α-cristobalite SiO2 (101) with silanol number αOH = 4.9 nm⁻² (single silanols), O atom (bonded to C and Al; accepting an H bond from O; one of 2 alike) of intact adsorbed Al(OEt)3, coverage 0.61 per nm²; r2SCAN+rVV10; O-C bond distance: 1.43 Å; O-Al bond distance: 1.73 Å; H···A distance as acceptor A in O–H···A: 1.74 Å; height along the surface normal, measured from the adsorbate-free slab's topmost heavy atom: 1.3 Å
clean monoclinic HfO2(001) slab, O atom (in C5HF6O2; bonded to C, and to 2 Hf of the surface) of reacted hexafluoroacetylacetone (enol) (split into C5HF6O2 (on Hf and O) and H (on O)), coverage 0.95 per nm²; r2SCAN+rVV10 (remark: the surface is metastable, as it has a lower form; other products may be lower); O-C bond distance: 1.42 Å; d_min(O_ads–Hf_surf): 2.09 Å; d_max(O–Hf_surf): 2.25 Å; height along the surface normal, measured from the adsorbate-free slab's topmost heavy atom: -0.1 Å
GaN(0001) with 75% NH2 and 25% NH3 on the top-layer Ga sites, O atom (in C2H3O2, which has no bond to the surface; bonded to C; accepting 2 H bonds from N; one of 2 alike) of reacted acetic acid (split into C2H3O2 (with no bond to the surface) and H (on N)), coverage 0.95 per nm²; r2SCAN+rVV10 (remark: the slab has an unscreened polarization field; other products may be lower); O-C bond distance: 1.25 Å; shortest H···acceptor distance among hydrogen bonds accepted from N: 1.99 Å; height along the surface normal, measured from the adsorbate-free slab's topmost heavy atom: 2.2 Å
(111) surface of iridium with 25% of its fcc hollows occupied by oxygen in a 2×2 superstructure, surface O atom (bonded to C of the adsorbate; 2.3 Å above the adsorbate-free surface's top heavy atom) beside reacted Cr(CO)6 (split into C4CrO4 (on Ir), CO2 (with O from the slab, with no bond to the surface) and CO (on Ir)), coverage 0.98 per nm²; r2SCAN+rVV10 (remark: other products may be lower); length of the O-C bond to the adsorbed species: 1.16 Å
bare W(110), O atom (in C3NiO3; bonded to C) of the adsorbed product of the step Ni(CO)4 → Ni(CO)3* + CO*, coverage 0.88 per nm²; r2SCAN+rVV10 (remark: the product may have lower forms); O-C bond distance: 1.14 Å; height along the surface normal, measured from the adsorbate-free slab's topmost heavy atom: 4.7 Å
bare Cu2O(111) surface, O atom (bonded to C; one of 5 alike) of intact adsorbed Mo(CO)6, coverage 0.81 per nm²; r2SCAN+rVV10 (remark: another termination may be more stable; the surface is metastable, as it has a lower form; partly dissociated, with a bond stretched by over 18%; includes a rearrangement of the slab; a bond of the surface opens); O-C bond distance: 1.14 Å; height along the surface normal, measured from the adsorbate-free slab's topmost heavy atom: 2.0 Å
hydroxylated (001) face of anatase-phase TiO2 bearing 4.7 terminal OH groups per square nanometer, O atom (in C4H9O; bonded to C, and to Ti of the surface; accepting an H bond from O) of the adsorbed product of the step OH* + tBuOH → OtBu* + H2O, coverage 0.78 per nm²; r2SCAN+rVV10 (remark: the real surface's full reconstruction is left out; the product may have lower forms); O-C bond distance: 1.46 Å; r(O_ads–Ti_surf): 1.81 Å; H···A distance as acceptor A in O–H···A: 1.61 Å; height along the surface normal, measured from the adsorbate-free slab's topmost heavy atom: 0.1 Å
hydroxylated β-Ga2O3(010), with 5.8 terminal OH and 5.8 bridging OH per nm², O atom (bonded to C, and to Ga of the surface; accepting an H bond from O) of intact adsorbed HCOOH, coverage 0.73 per nm²; r2SCAN+rVV10 (remark: partly dissociated, with a bond stretched by over 18%; at best metastable, as a reacted form is lower); O-C bond distance: 1.25 Å; r(O_ads–Ga_surf): 2.12 Å; H···A distance as acceptor A in O–H···A: 1.92 Å; height along the surface normal, measured from the adsorbate-free slab's topmost heavy atom: -0.4 Å